| Compound | Space group | Method | Rubidium electric field gradient (Vzz) [×10²¹ V/m²] | (Vxx − Vyy)/Vzz at the Rb site | Unsigned quadrupole coupling constant (QCC) of Rb [MHz] | Position of the highest-frequency peak in the rubidium NQR spectrum [MHz] | Sodium electric field gradient (Vzz) [×10²¹ V/m²] | (Vxx − Vyy)/Vzz at the Na site |
|---|---|---|---|---|---|---|---|---|
| RbNaNpCl6 | P-31c | r2SCAN+U | -1.06 | 0.00 | 3.41 | 1.70 | 0.131 | 0.00 |